Pd4Pt2B (space group Fddd)
functional: r2SCAN meta-GGA
net magnetic moment μ: 0.0 μ_B/atom

MgHgAuAlO4 (space group P2/m)
functional: r²SCAN+rVV10
net magnetic moment μ: 0.0 μ_B/atom

NaTaSiO5 (space group C2/c)
functional: HSE06+D3
net magnetic moment μ: 0.0 μ_B/atom

Cs2Zn3Sn2 (space group I213)
functional: HSE06 hybrid DFT
net magnetic moment μ: 0.0 μ_B/atom

TlBa2BiAsF5 (space group P3m1)
functional: rev-vdW-DF2
net magnetic moment μ: 0.0 μ_B/atom

ordered Ag2Mg0.5Cd0.5GeTe4 (space group P-4)
functional: r2SCAN meta-GGA
net magnetic moment μ: 0.0 μ_B/atom

CaNi3B (space group Pm-3m)
functional: r2SCAN meta-GGA
net magnetic moment μ: 0.2 μ_B/atom

Ga3Mo4Se10S (space group P3)
functional: r²SCAN+rVV10
net magnetic moment μ: 0.0 μ_B/atom

CsAuSiTe3 (space group P213)
functional: r²SCAN+rVV10
net magnetic moment μ: 0.0 μ_B/atom

Ge3SiTe6 (space group R3)
functional: r²SCAN+rVV10
net magnetic moment μ: 0.0 μ_B/atom

AlSeBr (space group R3m)
functional: HSE06+D3
net magnetic moment μ: 0.0 μ_B/atom

BTe (space group P63/mmc)
functional: HSE06+D3
net magnetic moment μ: 0.0 μ_B/atom

V4CN2 (space group Cmmm)
functional: r2SCAN meta-GGA
net magnetic moment μ: 0.0 μ_B/atom

Pd6HfO8 (space group Fm-3m)
functional: r2SCAN meta-GGA
net magnetic moment μ: 0.0 μ_B/atom

Tl2Sb2O(AsO4)2 (space group P21/c)
functional: r2SCAN meta-GGA
net magnetic moment μ: 0.0 μ_B/atom

CdIn2Cl6 (space group P312)
functional: r²SCAN+rVV10
net magnetic moment μ: 0.0 μ_B/atom

Ba6Hf5TiO18 (space group Cmmm)
functional: r2SCAN meta-GGA
net magnetic moment μ: 0.0 μ_B/atom

WO3 (space group P-3c1)
functional: HSE06 hybrid DFT
net magnetic moment μ: 0.0 μ_B/atom

CoAl5Te3O18 (space group C2/m)
functional: r2SCAN meta-GGA
net magnetic moment μ: 0.0 μ_B/atom

SnBrF (space group Pna21)
functional: r2SCAN meta-GGA
net magnetic moment μ: 0.0 μ_B/atom

ScTiH4 (space group P4/mmm)
functional: r²SCAN+rVV10
net magnetic moment μ: 0.0 μ_B/atom

SrTl4Te (space group Cmcm)
functional: DFT (PBEsol)
net magnetic moment μ: 0.0 μ_B/atom

Mg3Ge2 (space group R-3c)
functional: r2SCAN meta-GGA
net magnetic moment μ: 0.0 μ_B/atom

ordered In0.4Al0.6As (space group Imm2)
functional: r²SCANh
net magnetic moment μ: 0.0 μ_B/atom

BaIrAl4Si2 (space group P4/mmm)
functional: r2SCAN meta-GGA
net magnetic moment μ: 0.0 μ_B/atom

ScAlF6 (space group R-3)
functional: r2SCAN meta-GGA
net magnetic moment μ: 0.0 μ_B/atom

Ag4CuI5 (space group C2/m)
functional: r²SCAN+rVV10
net magnetic moment μ: 0.0 μ_B/atom

Sb8O8BrCl3F4 (space group P1)
functional: r²SCAN+rVV10
net magnetic moment μ: 0.0 μ_B/atom

AlSb (space group P42/mnm)
functional: r²SCAN+rVV10
net magnetic moment μ: 0.0 μ_B/atom

TlBaNbO4 (space group P212121)
functional: r2SCAN meta-GGA
net magnetic moment μ: 0.0 μ_B/atom

Ba2Pb2ZrO6 (space group R-3)
functional: r2SCAN meta-GGA
net magnetic moment μ: 0.0 μ_B/atom

Ti3Po2O10 (space group P-1)
functional: HSE06 hybrid DFT
net magnetic moment μ: 0.0 μ_B/atom